Computed values

crystal  space group  method  remark  mixing energy relative to HfAu₄Hg and HfLi₄Hg in the C2/m structure [meV per atom]
HgAuLi₃Hf  P3m1  MACE-MPA-0 (machine-learned potential)  doubtful: the cell and its end members may not have kept one structure  -241.9